DFT results

Task: estimate the r2SCAN meta-GGA result for Mg₄Zn₃ [R-3, No. 148].
Answer: states at the Fermi level 0.28 per eV per atom

Q: What does r²SCAN+rVV10 give for CsEr₃Se₅ [Pnma, No. 62] (remark: 4f levels left out)?
A: The computed least direct gap is 1.83 eV.

Q: What does r²SCAN+rVV10 give for Y₈PdTe₄Se₃ [R-3m, No. 166]?
A: The electrons per atom (filled shells, Y 4d) is 2.2, the band centre from the Fermi level (filled shells, Y 4d) is -3.13 eV, the electrons per atom (filled shells, Pd 4d) is 9.1, the band centre from the Fermi level (filled shells, Pd 4d) is -3.76 eV, the electrons per atom (filled shells, Te 5s) is 1.6 and the band centre from the Fermi level (filled shells, Te 5s) is -12.64 eV.

Q: What does r2SCAN meta-GGA give for Nb2Rh9Pd [P4/mmm]?
A: The plasma frequency is 4.98 eV, the rms Fermi velocity is 4.18 ×10⁵ m/s, the resistivity times mean free path is 9.09 ×10⁻¹⁶ Ω m², the lowest plasma frequency is 4.08 eV, the highest plasma frequency is 5.37 eV and the resistivity times mean free path along best axis is 7.87 ×10⁻¹⁶ Ω m².